Q: What does PBE give for ordered HfSn0.5Ge0.5O4 (space group Immm, No. 71) (under biaxial strain of -0.5% in the (100) plane)?
A: The theoretical smallest direct gap is 2.095 eV.